compound; symmetry; case; functional; remark; result
(010) Al1 Pd2 Sr1 surface; No. 59; 13.7 Å thick film; v2-sregTM; doubtful; density of electronic states g(E) within roughly 0.2 eV on either side of the Fermi level 0.384 states/eV per atom
As4 Ca1 Co6; No. 187; cobalt-site palladium (11-fold site), substitution level 1/18; r2SCAN+rVV10; -; density of electronic states g(E) within roughly 0.4 eV on either side of the Fermi level 0.652 states/eV per atom
Ba1 Nb7 O9; No. 123; niobium-site cadmium (site 1 of 3), substitution level 1/14; SevenNet-0 (machine-learned potential); -; energy of substitution 2.1 eV
Ba3Sr2In4; P-3m1; (10-11) surface, 18.4 Å film; DFT-r2SCAN; -; surface energy 0.6 J m-2
(110) Rh1 Ta8 surface; No. 139; 13.6 Å thick film; DFT-HSE06; doubtful: it includes the strain energy of another functional's geometry; surface energy 2.9 J m-2
Au1 La1 O1 S1; No. 67; neutral lanthanum vacancy, 32-atom host supercell; r2SCAN+D4; -; "computed widest band gap in the vicinity of the Fermi level 1.397 eV; computed electronic gap between occupied and empty levels 0.000 eV"
ZrTiSnS6; P3m1; neutral Sn interstitial, 36-atom cell; HSE06+D3(BJ); doubtful; "cell spin magnetic moment 0.500 μB; maximum site-projected spin moment 0.065 μB"
Pt2Se3Te; P2/m; sheet, 1 layer; DFT-HSE06; -; computed E_gap 0.9 eV
Mo3 O6 W1; No. 146; -; DFT-HSE06; -; density of electronic states g(E) within roughly 0.4 eV on either side of the Fermi level 0.103 states/eV per atom
Cs1 Cu1 Np1 S3; No. 63; -; PBEsol+SOC; -; magnetic moment per atom 0.4 μB/atom
(101) Pb1 Yb1 surface; No. 123; 5.5 Å thick film; DFT-r2SCAN; doubtful; "average nearest-neighbor distance 3.297 Å; shortest interatomic distance d_min 3.297 Å"
TaMo10; C2/m; (100) surface, 16.8 Å film; r2SCAN+SOC; -; workfunction 3.8 eV
S1 Sb2 Se2; No. 160; -; DFT (LDA); -; electron band mass 0.19 m_e
Al1 Nb1 Ru2; No. 225; aluminum-site silver, 25% Ag substitution; r2SCAN+SOC; -; density of electronic states g(E) within roughly 0.4 eV on either side of the Fermi level 0.520 states/eV per atom
Cu1 Rh3 Ti2; No. 164; neutral copper vacancy, 36-atom supercell, elemental reference states; DFT-PBEsol; -; E_form 1.3 eV
Mg4Ir2GeSi; P-6m2; (11-20) surface, 8.4 Å film; r2SCAN+SOC; -; workfunction 4.2 eV
Pt2 Rh1; No. 141; -; PET-MAD-S 1.6 (machine-learned potential); -; atomic volume 15 Å³/atom
(11-20) Al2 La1 Mg1 Pt4 surface; No. 166; 4.3 Å thick film; r2SCAN+rVV10; doubtful; density of electronic states g(E) within roughly 0.2 eV on either side of the Fermi level 0.456 states/eV per atom
NbReS2Te2; Imm2; (110) surface, 15.3 Å film; DFT-r2SCAN; doubtful: it includes the strain energy of another functional's geometry; surface energy 0.4 J m-2
full-Heusler TiNi2Sn; -; -; DFT (LDA); -; density of electronic states g(E) within roughly 0.4 eV on either side of the Fermi level 0.679 states/eV per atom
S2 Se2 Sn1 W1; -; selenium-site tellurium (2-fold site) in a sheet, 12.5% Te substitution; BEEF-vdW; doubtful; density of electronic states g(E) within roughly 0.4 eV on either side of the Fermi level 0.382 states/eV per atom
(001) Mg1 S2 surface; No. 205; 12.1 Å thick film; DFT-r2SCAN; -; E_vac − E_CBM 3.0 eV
Sc2Cu3Ga; R-3m; Cd substituting for Ga, 1 in 4; DFT-PBEsol; -; density of electronic states g(E) within roughly 0.4 eV on either side of the Fermi level 0.856 states/eV per atom
TiZnGa; -; (11-20) film, about 8 Å thick, with Pb for the outermost Ga; DFT-PBEsol; -; computed E_gap 0.0 eV
Ga3Al5P8; R3m; neutral Ga vacancy (site 1 of 3), 48-atom cell, from the pure elements; MACE-MPA-0 (machine-learned potential); -; E_form 3.1 eV
C1 F1 La1 N2; -; (110) thin film, ≈13-Å-thick layer with the outermost F substituted by Cl, indices in the ordered crystal's lattice basis; DFT-HSE06; -; computed lowest direct bandgap 4.381 eV
Al3 B1 Ga2 N6; No. 146; neutral boron vacancy, 48-atom host supercell; DFT-PBEsol; -; "computed widest band gap in the vicinity of the Fermi level 2.799 eV; computed electronic gap between occupied and empty levels 0.368 eV"
Zr5AlPb2; I4/mcm; -; DFT-r2SCAN; -; atomic volume 22 Å³/atom
Al3 Hf1 Ni1 Pt2 Zr2; No. 38; -; PBEsol+DMFT; -; "largest paramagnetic-state d-shell local moment at long times 0.007 μB; max. d-shell μ_inst 0.991 μB; mass enhancement factor 1.023"
Cd2 Pb5 Se2 Te5; No. 8; -; DFT-PBEsol; -; "a 7.626 Å; length of lattice vector b 4.398 Å; c lattice constant 25.20 Å"
Al4 N1 P3; No. 8; aluminum-site tin (site 3 of 4), substitution level 1/16; mBEEF; -; "computed widest band gap in the vicinity of the Fermi level 0.893 eV; computed electronic gap between occupied and empty levels 0.000 eV"
(100) N4 V1 W3 surface; No. 44; 7.1 Å thick film; DFT-HSE06; -; density of electronic states g(E) within roughly 0.2 eV on either side of the Fermi level 0.295 states/eV per atom